Computed values

NiSn₂ (Fm-3m)
functional: HISS
remark: doubtful
density of states within about 0.4 eV of the Fermi level: 0.235 states/eV per atom

Ta₄V₃ (P6/mmm)
functional: LDA
computed band gap: 0.00 eV

Sc2GeTe (R-3m)
functional: vdW-DF3-opt1
volume: 22.6 Å³/atom

ScTaP₂ (P4/mmm), in the ScZrP₂ lattice
functional: r²SCAN+SOC
density of states within about 0.2 eV of the Fermi level: 0.550 states/eV per atom
mean Fermi velocity: 6.219 10⁵ m/s

AuAg₂Sn (P3m1)
functional: r²SCAN
energy of formation: 0.11 eV/atom

SrCaAu2Sn2 (P-3m1)
functional: SevenNet-0 (machine-learned potential)
lowest optical phonon at the zone centre (negative if imaginary): 24.90 cm⁻¹

MgCd3Te3Se (R3m)
functional: r²SCAN
hole mass (harmonic mean over directions): 0.287 m_e

Na₂Al₂S₃Se (C2)
functional: MACE-MPA-0+D3(BJ) (machine-learned potential)
shear modulus (Hill average): 10.63 GPa
Young's modulus (Hill average): 29.11 GPa
Poisson's ratio (Hill average): 0.369
longitudinal speed of sound in a polycrystal: 4.497 km/s
transverse speed of sound in a polycrystal: 2.048 km/s
elastic Debye temperature: 243.3 K

Cs₂Ag₂ThS₄ (C2/m)
functional: r²SCAN+D4
mean electron mass: 0.68 m_e

YPdCu₄ (R3m)
functional: PBEsol
lowest optical phonon at the zone centre (negative if imaginary): 87.62 cm⁻¹

Ru₂AlSi (Fm-3m)
functional: LDA
remark: without LO-TO splitting
top optical phonon: 360 cm-1

Hf₄CN₃ (P-3m1), in the Nb₄CN₃ lattice
functional: r²SCAN-L
density of states within about 0.2 eV of the Fermi level: 0.265 states/eV per atom

NaNbO₃ (sodium metaniobate) (R3m)
functional: r²SCAN
static permittivity: 57.1
lab value: NaNbO3 (Pbcm): static permittivity = 600 (single crystal)

ZnAu₂Sn (Fm-3m)
functional: PET-OMat-S (machine-learned potential)
lowest optical phonon at the zone centre (negative if imaginary): 53.70 cm⁻¹

CaMg5As4 (P-3m1), -4.5% biaxial strain in the (10-10) plane, other dimensions held
functional: HSE06
remark: without LO-TO splitting
top optical phonon: 318 cm-1

Na₂PbCdCl₆ (R3), +1% [1-100] uniaxial strain
functional: PBEsol
volume: 26.3 Å³/atom

MgMoIr₂ (P4/mmm)
functional: PBEsol
elastic Debye temperature: 394.1 K

K₄H₂SeSI₂ (Pm)
functional: PBEsol
computed band gap: 3.18 eV

Pb2CdSSe2 (Imm2)
functional: SevenNet-l3i5 (machine-learned potential)
energy of formation: -0.53 eV/atom

Mg2Zn3O5 (I-4m2), at 3 GPa
functional: r²SCAN0
computed band gap: 4.23 eV
lab value: Zn0.6Mg0.4O (alloy, wurtzite, P63mc): optical gap = 4.35 eV (film, 298 K, approximate, excitonic absorption edge, barrier layers, optical transmittance)

AuSnBi (F-43m)
functional: MACE-MPA-0 (machine-learned potential)
bulk modulus: 56 GPa

hexagonal close-packed elemental ruthenium, -1% [1-100] uniaxial strain
functional: HSE06
density of states within about 0.2 eV of the Fermi level: 0.619 states/eV per atom
mean Fermi velocity: 8.295 10⁵ m/s
energy relative to the unstrained cell: 2.547 meV/atom
uniaxial stress, positive in tension: -6.245 GPa

CdSn₂IBr₅ (Cm)
functional: HSE06
remark: doubtful: it includes the strain energy of another functional's geometry
energy of formation: -0.85 eV/atom

ZrVCu (Imma), in the ZrVIr lattice
functional: HSE06
remark: doubtful: the cells may be in different spin or electronic states, so their differences needn't come from the stated change
net moment: 0.53 μB/atom

CaZr₂Pd₂ (I4/mmm)
functional: HISS
remark: without LO-TO splitting
top optical phonon: 214 cm-1

Ga₄SiGe₃P₄ (Cm)
functional: PBEsol
lowest optical phonon at the zone centre (negative if imaginary): 60.20 cm⁻¹

TlAg2InCl6 (R-3)
functional: PBEsol
static permittivity: 10.0

Ti₃MoGe₂ (P4/mmm)
functional: PET-MAD-S 1.6 (machine-learned potential)
elastic constant C44: 22.13 GPa
Poisson's ratio (Hill average): 0.403

Ti₂TaSn (Fm-3m)
functional: MACE-MPA-0 (machine-learned potential)
longitudinal speed of sound in a polycrystal: 4.868 km/s
transverse speed of sound in a polycrystal: 2.426 km/s
elastic Debye temperature: 314.8 K

Mg4TaNbN6 (Cm)
functional: PBEsol+DMFT
largest lasting moment of a d shell in the paramagnet: 0.000 μB
largest instantaneous moment of a d shell: 1.548 μB

TiAlO3 (R-3)
functional: r²SCAN+D3(BJ)-ATM
volume: 9.5 Å³/atom

ZrRuZn2 (P4/mmm), on the lattice of ZrRuAu2
functional: vdW-DF-cx
computed band gap: 0.00 eV